DFT results

[HSEsol] NbRhPtPd [I-4m2]: DOS within ~0.4 eV of EF = 0.454 states/eV per atom
[DFT (PBEsol)] Hf3V3Nb2Co4 [I4/mmm]: DOS within ~0.4 eV of EF = 1.248 states/eV per atom, spin polarisation near the Fermi level = 10.63 %, max. atomic spin moment ms = 0.729 μB
[r2SCAN+rVV10] Ni5Cu3In4 [P3m1]: DOS within ~0.4 eV of EF = 0.525 states/eV per atom
[DFT (PBEsol)] MgCu5Ga2 [P4/mmm], neutral Cu_{Ga} (8-fold site), supercell of 32 atoms: DOS within ~0.4 eV of EF = 0.275 states/eV per atom